C13H15N3O3 [Cc] by r2SCAN+rVV10 → shortest H–N distance 1.01 angstrom, shortest H–O distance 1.01 angstrom, shortest C–H distance 1.08 angstrom, shortest C–O distance 1.23 angstrom, shortest C–N distance 1.34 angstrom, smallest carbon–carbon separation d_min 1.38 angstrom
RaYb2Mn2O7 [I4/mmm] by r2SCAN+U → magnetic moment 0.00 Bohr magnetons per atom
UHfSe4 [C2/m] by r2SCAN+rVV10 → U spin moment magnitude (with SOC) 1.84 Bohr magnetons, net spin magnetic moment including spin–orbit interaction 1.90 μB per formula unit
Y2RhIr [P4/mmm] by DFT-r2SCAN → L* 75, a* coordinate in CIELAB color space 7, b* coordinate in CIELAB colour space 19, chroma C* 21